Calculated properties

crystal, system, theory, mixing enthalpy ΔH_mix with respect to Ga4Te2SeS and Al4Te2SeS in the same 2D structure [meV/atom]
Al3GaTe2SeS, 2D form, PBEsol, -10.90